First-principles data

Calculations on monoclinic Al6AsGa2N6P in No. 8 (+3% [100] uniaxial strain, lateral dimensions fixed) with PBEsol yield a calculated band-gap energy of 0.00 eV.